{"compound": "Rb₂Sc₂PaTe₆", "space_group": "C2/m", "method": "r2SCAN+rVV10", "quadrupole coupling size (Sc) [MHz]": 1.62, "highest NQR line (Sc) [MHz]": 0.345}
{"compound": "BaGa₁₂O₁₉", "space_group": "P6₃mc", "method": "r2SCAN", "gap slope with pressure [meV/GPa]": 40.7, "calculated gap slope with log volume [eV]": -7.43, "calculated least direct gap slope with log volume [eV]": -7.64, "hydrostatic bulk modulus [GPa]": 183}
{"compound": "SrRh6Ge3Si", "space_group": "P-6m2", "method": "r2SCAN", "unscreened plasma energy of free electrons [eV]": 3.26, "lowest plasmon [eV]": 17.22, "sunlight absorbed by an opaque piece [%]": 44, "daylight through a 10 nm film [%]": 23, "width of hyperbolic range [eV]": 0.00, "mean interband ε2 from 800 to 2500 nm": 35}
{"compound": "La2MgIrO6", "space_group": "P21/c", "method": "r2SCAN", "other spins edge below the valence band top [eV]": 0.14, "other spins edge above the conduction band bottom [eV]": 2.67}
{"compound": "PdInGe", "space_group": "F-43m", "method": "r2SCAN", "formation energy [eV per atom]": -0.30}
{"compound": "Mn₂VI₆", "space_group": "C2/m", "method": "r2SCAN+U+rVV10", "electron mass within layers [m_e]": 0.96, "electron density of states mass [m_e]": 2.8, "effective density of conduction states at 300 K [per cm³]": 1.2e+20, "distance to the next conduction band of its spin [eV]": 0.07, "hole mass [m_e]": 1.3, "hole mass within layers [m_e]": 0.87}
{"compound": "Au2NbAl", "space_group": "P4/mmm", "method": "r2SCAN", "remark": "metallic, and in good metals electrons carry most of the heat", "bulk over shear modulus": 3.09, "longitudinal sound speed [km/s]": 4.36, "transverse sound speed [km/s]": 2.07, "mean sound speed [km/s]": 2.33, "Debye temperature [K]": 272, "minimum lattice thermal conductivity [W/(m K)]": 0.73}
{"compound": "LaYIrGe2", "space_group": "C2/m", "system": "193Ir Mössbauer spectrum", "method": "r2SCAN", "isomer shift against Ir metal (Ir) [mm/s]": 0.79}